compound  symmetry  system  method  remark  result  experiment
TaMn2B4  Immm  (010) surface, 6.2 Å film  HSE06  -  net magnetic moment μ 0.8 μB per atom  -
Hg4SSe3  Pmm2  P substituting for Se (site 1 of 2), 1 in 12  LDA  -  calculated energy gap between occupied and unoccupied states 0.000 eV  -
Sc3Ta2NbC6  -  film with its surfaces parallel to the (010) planes, thickness ≈ 14 Å, indexed as {11-20} in the underlying hexagonal cell, Y substituted for the outermost Sc  r²SCAN  -  workfunction 3.2 eV  -
In3AlN4  P3m1  -  r²SCAN  -  lattice constant a 3.435 Å; unit-cell edge length c 22.34 Å  -
Hf2STe3  Pm, monoclinic  antimony-on-tellurium substitution (Sb(Te)) (site 2 of 3), 1 of 12 replaced  r²SCAN  doubtful: it includes the strain energy of another functional's geometry  energy of substitution 1.7 eV  -
PtAg8  I4/mmm, tetragonal  palladium-on-silver substitution (Pd(Ag)) (next to 10 Ag and 2 Pt), 1 of 24 replaced  r²SCAN  -  energy of substitution -0.2 eV  -
SrTiSn3  P6_3/mmc, hexagonal  (11-20)-oriented surface, 3.5 Å thick  r²SCAN  -  workfunction 4.4 eV  -
MnPd14Ag  P4/mmm  -  MS-PBEl  -  D(E) averaged from about 0.4 eV below to about 0.4 eV above EF 1.228 states/eV per atom; spin polarization near the Fermi level -8.34 %; largest atomic spin magnetic moment 4.157 μB  -
MgBi2O6  P42/mnm  -  PBEsol  -  calculated maximum gap around the Fermi energy 1.935 eV; calculated energy gap between occupied and unoccupied states 0.000 eV  optical gap = 1.8 eV (diffuse reflectance)
Zr3ZnP  Cmcm  -  rVV10+SOC  -  cell volume per atom 20 A^3/atom  -
YbZnPb  P63mc  -  LDA  doubtful: it includes the strain energy of another functional's geometry  formation enthalpy -0.5 eV/atom  -
InAl5As6  P1, triclinic  neutral aluminum-on-arsenic antisite (Al(As)) (site 3 of 3), 36-atom host supercell  DSH  -  calculated maximum gap around the Fermi energy 0.540 eV; calculated energy gap between occupied and unoccupied states 0.436 eV; total magnetic moment per cell 2 μB; largest atomic spin magnetic moment 0.324 μB  -
Zr3TaS8  R-3m, rhombohedral  -  r2SCAN+D3(BJ)  -  formation enthalpy -1.7 eV/atom  -
HfCoAs  Pnma  neutral Co vacancy, 24-atom cell  optB86b-vdW  -  D(E) averaged from about 0.4 eV below to about 0.4 eV above EF 0.492 states/eV per atom  -
In4SeS  C2/m  -  r²SCAN  -  average distance d_avg from Se to the 6 nearest atoms 2.935 Å  -
BaSr2RhO5  Immm, orthorhombic  -  r²SCAN  -  lattice constant a 3.842 Å; b lattice parameter 5.985 Å; unit-cell edge length c 11.82 Å; density 6.056 g cm⁻³; mean nearest-neighbour distance 2.214 Å; closest atom–atom distance 1.921 Å  -
Co4PtAl5  P4/mmm, tetragonal  -  PBEsol  -  elastic modulus C33 273.7 GPa; elastic modulus C44 126.8 GPa; Poisson's ratio νH in the Hill approximation 0.263; longitudinal acoustic velocity (polycrystalline average) 6.587 km/s; speed of sound (shear waves, polycrystal) 3.735 km/s; elastic Debye temperature θD 542.1 K  -
Pt4Pd5In4  P-1, triclinic  -  AM05  -  D(E) averaged from about 0.4 eV below to about 0.4 eV above EF 0.443 states/eV per atom  -
TlAgMnSnBr6  R3  -  r²SCAN  -  formation enthalpy -1.0 eV/atom  -
PdNiGe2  P2_1/m, monoclinic  -  PBEsol  without LO-TO splitting  top zone-centre optical mode 266 cm-1  -
platinum disulphide (PtS2)  -  neutral vacancy on the sulfur sublattice (V(S)) in a sheet, 36-atom host supercell  mBEEF  doubtful  ionisation energy 6.3 eV  -
ZrNbGa  I4/mmm, tetragonal  (100)-oriented surface, 7.6 Å thick  r2SCAN+SOC  -  D(E) averaged from about 0.2 eV below to about 0.2 eV above EF 0.943 states/eV per atom  -
Cs2H4AsPO8  C2, monoclinic  -  PBEsol  -  cell volume per atom 15 A^3/atom  -
InGaF6  R-3  (11-20) surface, 12.9 Å film  r²SCAN  -  surface energy 0.9 J m-2  -